Within r²SCAN, MnNiSc6 in Amm2, No. 38 is found to have an enthalpy of formation of -0.13 eV atom⁻¹.
Within r²SCAN, In2MgSb2Sn2 in R-3m, No. 166 is found to have an enthalpy of formation of -0.14 eV atom⁻¹.
Within r²SCAN, SiTa7 in C2/m, No. 12 is found to have an enthalpy of formation of -0.22 eV atom⁻¹.
Within r²SCAN, InZr2TiN5 in Cmcm is found to have an enthalpy of formation of -1.28 eV atom⁻¹.
CuFe2Hf5 in Cm, No. 8 was studied in r²SCAN, where its enthalpy of formation equals -0.09 eV atom⁻¹.
Within r²SCAN, CoCrHoSi2 in P4/nmm, No. 129 is found to have an enthalpy of formation of -0.66 eV atom⁻¹.
Ga in Cmcm, No. 63 was studied in r²SCAN, where its enthalpy of formation equals 0.01 eV atom⁻¹.
Within r2SCAN+rVV10, Ge2RbTe3Tl in C2, No. 5 is found to have an enthalpy of formation of -0.28 eV atom⁻¹.